Computed values

According to r2SCAN+rVV10, a film of Pd2Si(10-10) on InGaSb2(100) [zincblende (110)] (remark: this method failed a lab check: work of separation) has a separation work of 1.55 J m⁻².
At the r2SCAN+rVV10 level, P63/mmc BN(0001) on Pm-3m Mg3NF3(100) shows a separation work of 0.41 J m⁻², a closest atomic contact across the interface of 1.65 angstrom and an interface dipole (ID) of 0.49 eV.
At the r2SCAN+rVV10 level, a film of FeNi3(100) on MnS(100) (remark: this method failed a lab check: work of separation) shows a separation work of 2.09 J m⁻².
At the r2SCAN+rVV10 level, a film of NbC(100) on hexagonal La(0001) shows a separation work of 2.60 J m⁻², a closest atomic contact across the interface of 2.58 angstrom and an interfacial contact potential of 0.34 eV.
At the r2SCAN+rVV10 level, the Ni(111)/BN(110) (zinc blende structure) interface (remark: this method failed its lab check) shows an ideal work of separation (W_sep) of 2.10 J m⁻², a W_adh (upper limit 2 × metal surface energy) of 2.10 J m⁻² and an equilibrium wetting angle θ_eq of 99 °. In experiments on Ni on BN (cubic), the work of adhesion is 0.465 J/m² (polycrystal, liquid metal, high pressure high temperature contact, from solidified droplets, wetting angle).
According to r2SCAN+rVV10, a film of cubic TaN(100) on LaSeF(0001) (remark: this method failed a lab check: work of separation) has a separation work of 0.93 J m⁻².
At the r2SCAN+rVV10 level, a film of OsAs2(101) on InGaAs2(100) [zincblende (110)] shows a separation work of 1.54 J m⁻², a closest atomic contact across the interface of 2.44 angstrom and an interface dipole (ID) of 0.19 eV.
At the r2SCAN+rVV10 level, a film of PbTe(111) on Mg3Sb2(0001) shows a separation work of 0.81 J m⁻², a closest atomic contact across the interface of 2.74 angstrom and an interface dipole (ID) of 0.88 eV.